Simulation summary

α-Ga2O3:Zr (R-3c) with Zr_Ga on 3.12% of Ga sites, 1.3×10²¹ cm⁻³, periodic array of neutral dopants, at the undoped r2SCAN lattice, no spin-orbit coupling / LAK on r2SCAN geometries (remark: not checked against measurements) / ratio of doped to pristine band group velocity at the Fermi level, with supercell folding corrected for: 0.94 / spectral weight of the unfolded band at the Fermi surface: 92 % / Zr character of the band at the Fermi surface: 3.6 % / fraction of the band on the replaced host atom prior to doping, at the Fermi surface: 1.7 %
Ir in place of one Si atom 2.5 Å below the Si-terminated tetragonal WSi2(112) surface / RPBE on rescaled rev-vdW-DF2 geometries (remark: the same calculation in rev-vdW-DF2 missed its lab check on pure metals) / substitution energy of Ir for Si relative to bulk Ir and bulk Si: 1.50 eV / ΔE_seg (this site minus the equivalent site at 4.4 Å depth): -0.72 eV
SiMe4 adsorbed on Si(100)-(2×1), with one NH2 and one H on each dimer, and every NH2 on the same side of the row, coverage 0.85 per nm², intact / HSE06-D3//r2SCAN+rVV10 (remark: not checked against measurements) / energy of adsorption, negative when adsorption is favorable: -0.44 eV
amorphous Ga-Zn oxide (Ga:Zn = 1:5), Zn atom (bonded to 4 O; 3.47 Å from the defect) at an O vacancy holding two H (charge 0; as two H on metals; the missing O was bonded to 1 Ga and 3 Zn; nearest metals Ga at 1.6 Å, Zn at 2.1 Å, Zn at 2.2 Å, Zn at 3.0 Å and Zn at 3.5 Å) / LAK on r2SCAN geometries (remark: such values missed their lab check; a learned potential made the glass; includes a lasting rearrangement of the glass; the sign means little, as η is near 1) / C_Q (e²qQ/h) of ⁶⁷Zn: 9.5 MHz
CH3CH2I* → CH3CHI* + H* on Ru(0001) precovered with 5.9 CH3/nm², 1.02 nm² cell / RPBE//rev-vdW-DF2 (remark: not checked against measurements; an adsorbed state may be short-lived) / reaction energy for separately adsorbed reactants and products: 0.74 eV
amorphous ternary oxide containing indium and zinc in a mole ratio of 1 to 2, In atom (bonded to 5 O at 2.08 to 2.30 Å), defect-free, quenched sample 4 / r2SCAN with semicore states (remark: such values missed their lab check, which had only other elements; a learned potential made the glass) / C_Q(¹¹⁵In): -168 MHz
bare Cu2O(111), C atom (in C2H5; bonded to 3 H and C) of reacted GaEt3 (split into C4H10Ga (on O) and C2H5CuO (with CuO from the slab, with no bond to the surface)), coverage 0.81 per nm² / PBEsol ΔSCF on r2SCAN+rVV10 geometries (remark: not checked against measurements; another termination may be more stable; the surface is metastable, as it has a lower form; includes a rearrangement of the slab; other products may be lower) / ΔEB(C 1s) relative to C bound to 3 H and C in the free Ga(C2H5)3 molecule: -0.78 eV
alpha-quartz silica, (Ge_Si + S_O) complex, charge -1, spin 1/2, about C1 symmetry, nucleus: Si with 4 O at 1.58 to 1.63 Å, 3.22 Å from the atom with the most spin / HSE (remark: a lower, rearranged state exists) / ∫(ρ↑ − ρ↓) dV over the atom's Voronoi cell: 0.003 electrons / site-projected net spin of s character (PAW sphere): 0.002 electrons / p-orbital spin population in the atom's PAW sphere: 0.002 electrons
monoclinic HfO2 with a fluorinated (001) face carrying bridging fluorine at an areal density of 7.6 nm⁻², N atom (bonded to N) of intact adsorbed N2O, coverage 0.95 per nm² / PBEsol ΔSCF on r2SCAN+rVV10 geometries (remark: not checked against measurements; one of several forms of this termination; the surface is metastable, as it has a lower form; less sure, as electrons probably drifted into a level that the hole pulls down) / N 1s core-electron binding energy shift (ΔCEBE) relative to N bound to N in an isolated N2O molecule: -0.53 eV
Ge(100)-(2×1), with one H on each dimer atom, etch step (*Ge)2GeH2 → the surface without it + GeH2(g) (GeH2 leaving; once the site has reacted with 1 H2), 1.28 nm² cell / HSE06-D3(BJ)//r2SCAN+rVV10 with a ωB97M-V cluster correction (remark: r2SCAN+rVV10 missed its lab check on desorption) / reaction energy ΔE with the products at infinite separation: 4.14 eV
cubic boron nitride (BN) in F-43m, (Be_B + Vac_N) complex, charge +1, spin 1/2, about C3v symmetry, nucleus: Be with 3 N at 1.60 Å, part of the defect, 2.85 Å from the atom with the most spin / HSE / p-orbital spin population in the atom's PAW sphere: 0.031 electrons
Ni(111) with 1.2 Cl per nm² on its terrace, etch step *Ni + *Cl → NiCl(g) (the Ni is an adatom, and takes Cl from the terrace), 0.83 nm² cell / r2SCAN+rVV10 / transition-state Bader charge of the reacting Cl atom: -0.56 e
cubic zinc selenide, Fe_i, charge +1, 3 unpaired electrons, no free-carrier scattering, 1e20 defects/cm³ / HSE06 (partly with r2SCAN force constants) + T-matrix and Boltzmann transport (remark: the same calculation in r2SCAN missed its lab check on dopants that give free carriers; the defect's scattering is probably a little low; leaves out scattering by the defect's spin or reorientation) / κL (300 K, massless defect, IFC perturbation only): 14.3 W/m·K
cubic magnesium oxide (MgO) in Fm-3m, (Ga_Mg + Ti_Mg) complex, charge 0, spin 1/2, about C2v symmetry, nucleus: O with 5 Mg at 2.01 to 2.16 Å and 1 Ga at 2.24 Å, 3.5 Å from the atom with the most spin, mean of 2 alike / DD-PBE0 on HSE06 geometries (remark: this charge is never the stable one) / ¹⁷O Fermi contact term: 16.9 MHz / ¹⁷O anisotropic HFCC A_aniso (A∥ = A_iso + 2A_aniso): 1.78 MHz / nuclear quadrupole coupling constant of ¹⁷O: 0.68 MHz / ∫(ρ↑ − ρ↓) dV over the atom's Voronoi cell: -0.009 electrons
HBr on GaN(0001) with 0.75 Cl per top Ga atom, coverage 0.95 per nm², intact / RPBE-D3//r2SCAN+rVV10 (remark: not checked against measurements; the slab has an unscreened polarization field) / energy of adsorption, negative when adsorption is favorable: -0.19 eV
CH3CH2OH(ads) → CH2CH2OH(ads) + H(ads) on Mo(110) at a PhEt precoverage of 1.7 nm⁻², 1.75 nm² cell, PhEt: ethylbenzene / rev-vdW-DF2 (remark: this method missed its lab check on clean surfaces' barriers; the search may have missed a lower arrangement of the layer) / transition-state energy relative to the adsorbed reactant: 0.70 eV / Ea,rev (from separately adsorbed products): 1.18 eV